Computed values

Q: What does r²SCAN+rVV10 give for the (22-1) face of monoclinic Mg3TeSe2 (Cc, #9)?
A: The E_surf is 0.69 J/m2.

Q: What does DFT-r2SCAN give for the (102) face of tetragonal BeZnGe2As4 (I-4, #82)?
A: The E_surf is 0.84 J/m2.

Q: What does RPBE give for the (20-1) face of monoclinic Pd5Ge2 (C2/c, #15)?
A: The E_surf is 0.93 J/m2.

Task: estimate the DFT-r2SCAN result for the (20-3) face of monoclinic SrMg15Te8S8 (C2, #5).
Answer: E_surf 0.47 J/m2

Q: What does r²SCAN+rVV10 give for the (001) face of monoclinic ordered In1.75Al0.25Se5 (Cm, #8)?
A: The E_surf is 0.25 J/m2.

Q: What does r²SCAN+rVV10 give for the (20-1) surface of Ta2Te2Se (C2/m)?
A: The E_surf is 0.20 J/m2.

Task: estimate the DFT-r2SCAN result for the (101) surface of Zr3Mo8SiO32 (C2).
Answer: E_surf 0.57 J/m2

Task: estimate the DFT-r2SCAN result for the (11-20) face of trigonal Ba24MnZr5O36 (P-3, #147).
Answer: E_surf 0.65 J/m2

Q: What does DFT-r2SCAN give for the (310) face of tetragonal MnFe8 (I4/mmm, #139)?
A: The E_surf is 2.42 J/m2.

Task: estimate the r²SCAN+rVV10 result for the (11-20) face of rhombohedral HgGa4As4S (R3m, #160).
Answer: E_surf 0.73 J/m2

Task: estimate the DFT-r2SCAN result for the (01-12) face of rhombohedral Nb3W5 (R-3m, #166).
Answer: E_surf 3.05 J/m2

Q: What does DFT-PBEsol give for the (111) surface of MgAl2GeN4 (I-42m) (remark: may be polar)?
A: The E_surf is 2.71 J/m2.

Task: estimate the DFT-PBEsol result for the (111) face of orthorhombic CaNiGe2 (Cmcm, #63) (ISPIN = 1).
Answer: E_surf 1.10 J/m2

Q: What does DFT-r2SCAN give for the (10-1) surface of Ba2Cu2HfS5 (C2/m)?
A: The E_surf is 0.37 J/m2.

Task: estimate the DFT-r2SCAN result for the (100) surface of Pd5TlAs (P4/mmm).
Answer: E_surf 1.27 J/m2

Q: What does DFT-r2SCAN give for the (103) surface of defect chalcopyrite ZnGa2S4 (I-4)?
A: The E_surf is 0.67 J/m2.

Q: What does DFT-r2SCAN give for the (1-11) face of triclinic Ca7Zn24PdO32 (P1, #1)?
A: The E_surf is 0.84 J/m2.

Task: estimate the DFT-r2SCAN result for the (110) face of tetragonal CuHg2InS4 (I-4, #82).
Answer: E_surf 0.42 J/m2

Q: What does RPBE give for the (21-3) face of monoclinic Pt6Si5 (P2_1/m, #11)?
A: The E_surf is 1.22 J/m2.

Task: estimate the DFT-r2SCAN result for the (131) face of orthorhombic La3AlSe6 (Cmc2_1, #36).
Answer: E_surf 0.55 J/m2

Task: estimate the r²SCAN+rVV10 result for the (01-13) surface of SbTe2 (P-3m1).
Answer: E_surf 0.25 J/m2

Task: estimate the r²SCAN+rVV10 result for the (100) face of perovskite-type EuRh3B.
Answer: E_surf 2.17 J/m2

Task: estimate the DFT-r2SCAN result for the (101) face of orthorhombic AgInSeS (I2_12_12_1, #24).
Answer: E_surf 0.38 J/m2

Q: What does DFT-r2SCAN give for the (100) face of monoclinic Ag3Sn4Se8 (C2/m, #12)?
A: The E_surf is 0.30 J/m2.

Task: estimate the r²SCAN+rVV10 result for the (11-23) face of trigonal Zr2O (P312, #149).
Answer: E_surf 2.07 J/m2

Task: estimate the r²SCAN+D4 result for the (201) surface of As2TeSe6 (C2/m).
Answer: E_surf 0.21 J/m2

Q: What does DFT-r2SCAN give for the (11-1) surface of Sr8Zr7VO24 (P-1)?
A: The E_surf is 1.30 J/m2.

Q: What does r²SCAN+U give for the (001) face of orthorhombic Y2Cu2O5 (Pna2_1, #33)?
A: The E_surf is 1.14 J/m2.

Task: estimate the DFT-r2SCAN result for the (110) face of cubic Ti2Ir6B (Fm-3m, #225).
Answer: E_surf 2.83 J/m2

Q: What does DFT (LDA) give for the (111) face of L21 ScPd2Al?
A: The E_surf is 1.80 J/m2.

Q: What does r²SCAN+rVV10 give for the (110) face of tetragonal Ag2MgGeSe4 (I-4, #82)?
A: The E_surf is 0.61 J/m2.

Task: estimate the DFT-r2SCAN result for the (001) face of triclinic Ba8LaRh7F40 (P-1, #2) (remark: perhaps lowered by a distortion).
Answer: E_surf 0.63 J/m2